r2SCAN gives B4 Ba1 Bi2 O10 (P2_1/c, No. 14) a nearest neighbours (B–O) of 1.35 Å, a nearest neighbours (Bi–O) of 2.13 Å and a nearest neighbours (Ba–O) of 2.76 Å.